Calculated properties

Ti4Pt2Si3Ge (Amm2, no. 38) by rev-vdW-DF2 -> electronic density of states near the Fermi level (within about 0.4 eV) 0.640 states/eV per atom
NaAlSi (P4/nmm, no. 129), neutral V(Na), periodic cell with 24 atoms by MS2 (remark: doubtful) -> electronic density of states near the Fermi level (within about 0.4 eV) 0.170 states/eV per atom
Ta3WCu4Al4 (Cm, no. 8), neutral V(Ta) (next to 7 Al, 5 Cu and 4 Ta), periodic cell with 36 atoms by r²SCAN+SOC -> electronic density of states near the Fermi level (within about 0.4 eV) 0.426 states/eV per atom
Sc2Pd9Te (P4/mmm, no. 123), Pt(Pd) (site 4 of 4), 5.56% Pt-doped by HSE (remark: doubtful) -> electronic density of states near the Fermi level (within about 0.4 eV) 0.352 states/eV per atom
BaFeCoP2 (I-4m2, no. 119), neutral V(Fe), periodic cell with 25 atoms by GGA-PBEsol -> electronic density of states near the Fermi level (within about 0.4 eV) 0.569 states/eV per atom
TaRhCoZn (I-4m2, no. 119), neutral V(Ta), periodic cell with 32 atoms by r²SCAN -> electronic density of states near the Fermi level (within about 0.4 eV) 0.497 states/eV per atom
Hf2IrNi3Si4 (P-4m2, no. 115) by r²SCAN+rVV10 -> electronic density of states near the Fermi level (within about 0.4 eV) 0.304 states/eV per atom
VRuMo2O10 (P4, no. 75), neutral Vac(Mo), periodic cell with 28 atoms by r²SCAN -> electronic density of states near the Fermi level (within about 0.4 eV) 0.160 states/eV per atom, spin polarization around the Fermi energy 57.50 %, net spin magnetisation per cell 1.997 μ_B, maximum spin magnetic moment on a single atom 0.371 μ_B
La2Sc (R32, no. 155) by HISS -> electronic density of states near the Fermi level (within about 0.4 eV) 1.265 states/eV per atom
YScB4 (P6/mmm, no. 191), neutral V(Y), periodic cell with 24 atoms by r²SCAN -> electronic density of states near the Fermi level (within about 0.4 eV) 0.242 states/eV per atom
beta-GaTe, In(Ga), sublattice concentration 1/16 by r²SCAN+D3(BJ) -> electronic density of states near the Fermi level (within about 0.4 eV) 0.020 states/eV per atom
Mg2GdAg (I4/mmm) by OFR2 -> electronic density of states near the Fermi level (within about 0.4 eV) 0.628 states/eV per atom, maximum spin magnetic moment on a single atom 6.830 μ_B
Ba2RhBiN (P4/mmm, no. 123), B(N), sublattice concentration 1/6 by HSEsol -> electronic density of states near the Fermi level (within about 0.4 eV) 0.360 states/eV per atom
ScNiP (Pnma, no. 62) by DFT-LDA -> electronic density of states near the Fermi level (within about 0.4 eV) 0.289 states/eV per atom
Sr3Ag11 (C2/m, no. 12) by r²SCAN -> electronic density of states near the Fermi level (within about 0.4 eV) 0.320 states/eV per atom
SnGe3 (P3m1) by rev-vdW-DF2 -> electronic density of states near the Fermi level (within about 0.4 eV) 0.190 states/eV per atom
Co2AlSi2 (P-3m1, no. 164), Pt(Co), sublattice concentration 1/12 by HSEsol -> electronic density of states near the Fermi level (within about 0.4 eV) 0.198 states/eV per atom
Zr8C4O3 (C2/m), neutral O vacancy (site 1 of 2), 30-atom cell by r²SCAN -> electronic density of states near the Fermi level (within about 0.4 eV) 0.326 states/eV per atom
Hf4In2BN (P-3m1, no. 164), Zn(In), sublattice concentration 1/8 by r²SCAN -> electronic density of states near the Fermi level (within about 0.4 eV) 0.368 states/eV per atom
KV5S8 (C2/m, no. 12) by vdW-DF-cx -> electronic density of states near the Fermi level (within about 0.4 eV) 0.605 states/eV per atom, spin polarization around the Fermi energy 3.99 %, maximum spin magnetic moment on a single atom 0.425 μ_B
γ′-NbCo3 by r²SCAN -> electronic density of states near the Fermi level (within about 0.4 eV) 0.835 states/eV per atom
Pt2Cu5Zn (Pbam) by HSE -> electronic density of states near the Fermi level (within about 0.4 eV) 0.166 states/eV per atom
Pt5Se6Te4 (P3m1), P substituting for Se (site 4 of 6), 1 in 18 by rVV10 -> electronic density of states near the Fermi level (within about 0.4 eV) 0.333 states/eV per atom
Ta2W2Se5Te3 (P1), neutral W vacancy (next to 3 Se and 3 Te), 24-atom cell by optB88-vdW -> electronic density of states near the Fermi level (within about 0.4 eV) 0.395 states/eV per atom